Sn2Ge5Se3Te4 (space group Cm) | r²SCAN | lattice parameter along the a axis: 42.34 Å | b-axis length: 4.143 Å | lattice constant c: 4.529 Å | theoretical density: 5.635 g cm⁻³ | mean nearest-neighbour distance: 2.724 Å | lattice parameter β (conventional cell): 90.85 degrees